[PBEsol] Hf3Ti2In [Cmmm], (010) facet, thickness t = 13.2 Å: surface energy = 2.15 J m-2
[r²SCAN] InAl3N4 [R3m], (11-20) facet, thickness t = 6.4 Å: surface energy = 1.88 J m-2
[PET-OMAD-S (machine-learned potential)] Li2O [Pnma], (010) surface, 6.2 Å film: surface energy = 0.77 J m-2
[r²SCAN] Sc5Ru4Au [P4/mmm], (110) surface, 4.5 Å film: surface energy = 1.81 J m-2
[SevenNet-l3i5 (machine-learned potential)] RbLiGeF6 [P312], (11-20) surface, 7.8 Å film: surface energy = 0.59 J m-2
[HSE06] Sc5Al3 [I4/mmm], (100) facet, thickness t = 8.7 Å (remark: doubtful: it includes the strain energy of another functional's geometry): surface energy = 1.30 J m-2
[r²SCAN] FePt2Au [R-3m], (11-20) facet, thickness t = 8.3 Å: surface energy = 1.80 J m-2
[r²SCAN+SOC] Ti2TaMo3 [P3m1], (11-20) surface, 9.1 Å film (remark: doubtful: it includes the strain energy of another functional's geometry): surface energy = 2.51 J m-2
[PET-OMat-S (machine-learned potential)] Mg2PtPd3 [Cmmm], (100) facet, thickness t = 6.0 Å: surface energy = 1.40 J m-2
[HSE06] Sr3Ca5 [R-3m], (11-20) facet, thickness t = 10.0 Å (remark: doubtful: it includes the strain energy of another functional's geometry): surface energy = 0.47 J m-2
[PBEsol] Sr2Ir2CuSi3 [Amm2], (010) facet, thickness t = 6.3 Å: surface energy = 1.42 J m-2
[r²SCAN+D3(BJ)+SOC] TiVAs [P4/nmm], (100) facet, thickness t = 8.9 Å: surface energy = 2.58 J m-2
[PBEsol] Au4Zn [R-3m], (0001) surface, 11.4 Å film: surface energy = 0.88 J m-2
[r²SCAN] rock-salt NpS, (001) facet, thickness t = 5.4 Å: surface energy = 0.59 J m-2
[HSEsol] Fe5Co4Ni [P4/m], (101) facet, thickness t = 10.3 Å (remark: doubtful: it includes the strain energy of another functional's geometry): surface energy = 2.93 J m-2
[AM05] CoPt4Ni [P4/mmm], (110) facet, thickness t = 3.8 Å (remark: doubtful: it includes the strain energy of another functional's geometry): surface energy = 2.59 J m-2